Simulation summary

r2SCAN gives the (1 2 -1) surface plane of gold aluminum oxide Au5Al6O12 [P2/m, no. 10] a surface energy of 1.12 J/m2.

r2SCAN+rVV10 predicts that Cs4AsF3(0 1 0) [Cmcm, no. 63] has a surface energy of 0.15 J/m2.

r2SCAN+U+rVV10 predicts that the (0 1 -1) surface plane of lithium molybdenum oxide Li2Mo2O7 [P-1, no. 2] has a surface energy of 0.55 J/m2.

r2SCAN gives Ta5C3N(0 1 0) [Cm, no. 8] a surface energy of 1.91 J/m2.

r2SCAN gives the (01-12) surface of Sc3InO6 [R3] a surface energy of 1.35 J/m2.

r2SCAN gives AgCdIn2V3O12(0 1 0) [C2/c, no. 15] a surface energy of 0.69 J/m2.

r2SCAN gives intermetallic Co3Ni2Pt(0 0 1) [P-1, no. 2] a surface energy of 1.66 J/m2.

r2SCAN gives intermetallic Ta5Zn(0 0 1) [P21/m, no. 11] a surface energy of 1.28 J/m2.

r2SCAN predicts that the (031) surface of LuZr2Pt3Sn2Bi [Imm2] (remark: may be polar) has a surface energy of 1.57 J/m2.

r2SCAN predicts that the (031) surface of Re3Ni2Ir [Pmma] (no spin) has a surface energy of 2.99 J/m2.

r2SCAN predicts that the (1 0 0) surface plane of potassium beryllium nitride KBeN [Cmce, no. 64] has a surface energy of 0.15 J/m2.

r2SCAN gives the (1 0 0) surface plane of strontium ruthenium germanide SrRuGe3 [I4mm, no. 107] a surface energy of 0.93 J/m2.